1. ordered Mg₀.₇₅Zn₀.₂₅O (Cm): r2SCAN+rVV10 ΔE_f -2.59 eV atom⁻¹
2. Li2Sn2Se3 (C2/c): r²SCAN ΔE_f -0.83 eV atom⁻¹
3. BaOsSi (P4/nmm): r²SCAN ΔE_f -0.45 eV atom⁻¹
4. KCoO2 (P4/nmm): r²SCAN ΔE_f -1.47 eV atom⁻¹
5. La₃IrSi₂ (Pnma): r²SCAN ΔE_f -0.86 eV atom⁻¹
6. kyawthuite (BiSbO₄): HSE06+D3 ΔE_f -1.43 eV atom⁻¹
7. LiAgGa₂S₄ (I4̄): HSE06 ΔE_f -0.90 eV atom⁻¹
8. NiInW₂O₈ (P1): r2SCAN+U ΔE_f -1.98 eV atom⁻¹